DFT results

| formula | symmetry | case | method | extinction ratio of the wire-grid polarizer at 193 nm [dB] | TM transmittance of the wire grid at 193 nm [%] |
|---|---|---|---|---|---|
| Re2Lu5O12 | #12 | - | Meep, on r2SCAN with the gap of HSE06 | 14.1 | 46 |
| Au6CuMg5 | #71 | - | Meep, on r2SCAN | 8.4 | 21 |
| Th3SiBi2 | Fddd | gap: HSE06, wavelength: 193, period: 100, width: 30, height: 150 | Meep, on r2SCAN | 15.5 | 34 |
| ZnCd2MgTe4 | #82 | - | Meep, on r2SCAN with the gap of HSE06 | 25.1 | 29 |
| Ba2BiNbO6 | R-3 | gap: G0W0, wavelength: 193, period: 100, width: 30, height: 150 | Meep, on r2SCAN with the gap of G₀W₀@r2SCAN | 32.0 | 25 |
| NbY3O | #221 | - | Meep, on r2SCAN | 16.6 | 26 |
| 3C-carborundum | - | - | Meep, on r2SCAN with the gap of HSE06 | 13.8 | 4 |
| GaGeO3 | #162 | - | Meep, on r2SCAN with the gap of HSE06 | 12.2 | 50 |
| Ga2Mg2S5 | #164 | - | Meep, on r2SCAN+rVV10 with the gap of HSE06 | 32.2 | 23 |
| Li2B2S5 | #15 | - | Meep, on r2SCAN+rVV10 with the gap of HSE06 | 36.0 | 12 |
| Y3ZrO | P4/mmm | - | Meep, on r2SCAN | 15.3 | 25 |
| W4Gd2O15 | #14 | - | Meep, on r2SCAN+U with the gap of HSE06 | 24.2 | 23 |